DFT results

Q: What does DFT-r2SCAN give for a (112) slab of tetragonal Al3Pd12Ta (P4/mmm)?
A: The surface energy is 1.80 J/m2.

Task: estimate the DFT-r2SCAN result for the (103) surface of CaFe2Si2 (I4/mmm).
Answer: surface energy 1.33 J/m2

Q: What does r²SCAN+rVV10 give for tetragonal CoSe2Ta4 (I4/mmm)?
A: The magnetic moment per atom is 0.34 μB per atom.

Task: estimate the DFT-r2SCAN result for the (103) surface of CuNiMn2S4 (I-42m).
Answer: E_vac − EF 5.71 eV

Q: What does DFT-HSE06 give for Dy2MgGeO6 (P21/c)?
A: The formation energy is -2.99 eV atom⁻¹.

Task: estimate the DFT-r2SCAN result for trigonal Li2N2Ti (P-3m1).
Answer: density 3.41 g cm⁻³, energy relative to competing phases 23 meV/atom and cohesive energy of the solid 4.71 eV atom⁻¹

Task: estimate the DFT-r2SCAN result for cubic OTh (Fm-3m).
Answer: formation energy -2.81 eV atom⁻¹

Q: What does DFT-r2SCAN give for tetragonal Cd2HgO5Si (P4/nmm)?
A: The cell volume per atom is 13.1 Å³ per atom.

Task: estimate the DFT-r2SCAN result for triclinic Ba2O18Ru7 (P-1).
Answer: cell volume per atom 12.1 Å³ per atom

Q: What does the study of adsorption in HSE06 (starting from r²SCAN's structures) give for the (110) surface of YHf2Au7 (P4/mmm)?
A: The adsorption energy E_ads of O at the HSE06 level is -0.68 eV.

Q: What does DFT-r2SCAN give for MnFe4Te4 (Pmm2)?
A: The cell volume per atom is 23.5 Å³ per atom.

Task: estimate the DFT-r2SCAN result for K8Sr8PbSn7HCl38F (P1).
Answer: density 3.27 g cm⁻³, energy relative to competing phases 34 meV/atom and cohesive energy of the solid 3.62 eV atom⁻¹

Q: What does DFT-r2SCAN give for rhombohedral N2NaO2Ti3 (R-3m)?
A: The bulk elastic modulus is 191 GPa.

Q: What does DFT-r2SCAN give for trigonal C9Sn2Ti10 (P-3m1) (face: (0 1 8))?
A: The surface energy weighted by Wulff facet area fractions is 0.67 J/m2, the area fraction of the dominant facet family in the Wulff shape is 70 %, the degree of flatness of the equilibrium particle shape is 5.45, the elongation of the Wulff polyhedron is 1, the sphericity of the Wulff shape is 0.56 and the ΔEf (5 nm particle) is -0.756 eV atom⁻¹.

Q: What does DFT-r2SCAN give for the (11-21) surface of Na3Ge3SbSi2O14 (P321) (remark: may be polar)?
A: The surface energy is 1.29 J/m2.

Q: What does DFT-r2SCAN give for a (01-12) slab of trigonal CaLi4S2Si2 (P-3m1) (remark: may be polar)?
A: The surface energy is 0.72 J/m2.

Task: estimate the r²SCAN+D4 result for Zn2NCl (P-3m1).
Answer: density 4.71 g cm⁻³ and energy relative to competing phases 142 meV/atom

Task: estimate the r²SCAN+rVV10 result for a (100) slab of tetragonal CuMg2RhSb2 (I-42d).
Answer: E_vac − EF 4.05 eV

Task: estimate the r²SCAN+rVV10 result for a (001) slab of tetragonal Al2Be2CsSbTe4 (P-421m).
Answer: IE (semilocal DFT) 1.14 eV and semi-local DFT electron affinity (EA) -0.51 eV

Task: estimate the DFT-r2SCAN result for hexagonal AlFe3Nb2 (P63/mmc).
Answer: average vacancy-set energy 2.77 eV

Q: What does DFT-HSE06 give for orthorhombic AlCuTe2 (Pmc21)?
A: The magnetic moment per atom is 0.00 μB per atom.

Q: What does DFT-r2SCAN give for a (111) slab of orthorhombic GeNi2Se (Pmma) (remark: on (111), next to Ge and Ni)?
A: The final-state energy for H2 dissociation onto adjacent sites (r2SCAN) is -0.01 eV.

Q: What does DFT-r2SCAN give for monoclinic AgGeHgLiS4 (Pc)?
A: The formation energy is -0.58 eV atom⁻¹.

Task: estimate the DFT-r2SCAN result for a (0001) slab of hexagonal MoRu2 (P63/mmc) (slab: large).
Answer: DFT-r2SCAN adsorption energy of atomic nitrogen -1.15 eV, DFT-r2SCAN adsorption energy of atomic oxygen -0.63 eV and r²SCAN adsorption energy difference ΔE_N* − ΔE_O* -0.52 eV

Task: estimate the r²SCAN+rVV10 result for a (100) slab of cubic Cs2I6Sn (Fm-3m).
Answer: surface energy 0.23 J/m2

Task: estimate the r²SCAN, with the LDA for the positron result for orthorhombic B3BeW3 (Cmcm).
Answer: positron bulk lifetime τb 97 ps

Q: What does DFT-HSE06 give for monoclinic GaInK2S3Se (C2/c)?
A: The computed electronic band gap is 2.99 eV.

Q: What does DFT-HSE06 give for MgZnTa2Nb2O12 (Cm)?
A: The computed electronic band gap is 4.08 eV.

Q: What does DFT-r2SCAN give for hexagonal AlO3Ti6 (P63/mmc)?
A: The shear modulus G is 123 GPa and the tensile modulus is 303 GPa.

Q: What does DFT-r2SCAN give for hexagonal CsNi3S4 (P6/mmm)?
A: The magnetic moment per atom is 0.00 μB per atom.

Task: estimate the r²SCAN+rVV10 result for monoclinic F6K2NaY (P21/c).
Answer: shear modulus G 19 GPa and tensile modulus 49 GPa

Task: estimate the r²SCAN+U result for Mn15O16 (Pmm2).
Answer: maximum atomic magnetic moment μ_max 4.19 μ_B, saturation magnetization 0.00 T, abs((N_↑ − N_↓)/(N_↑ + N_↓)) at EF 0.00 % and energy of the lowest non-ferromagnetic order relative to the ferromagnetic state -38 meV per magnetic atom